ordered CrICl0.5Br1.5, sheet, under an in-plane biaxial strain of +1%
functional: DFT-PBE
largest local spin magnetic moment μ_spin: 2.801 μ_B
total energy per atom referenced to zero strain: 0.759 meV per atom
avg. in-plane σ_2D (tension > 0): 0.375 N/m